Simulation summary

1. PdPt3Cu4 (Im-3m, cubic): HSE06 (remark: doubtful: it includes the strain energy of another functional's geometry) enthalpy of mixing ΔH_mix from the Pm-3m end members PdCu and PtCu -4.807 meV per atom
2. Pd3PtCu4 (Im-3m): N12 (remark: doubtful: it includes the strain energy of another functional's geometry) enthalpy of mixing ΔH_mix from the Pm-3m end members PdCu and PtCu -7.113 meV per atom